Calculated properties

V5Mo2 (I4/mmm), at 2.5 GPa by DFT (PBEsol) -> frequency of the lowest Γ-point optical mode (negative values denote imaginary frequencies) 49.04 cm⁻¹